ScHf2Cu3 (space group P4/mmm) was studied in DFT (r2SCAN), where its resistivity times mean free path, ρλ (along c) equals 11.64 10⁻¹⁶ Ω m².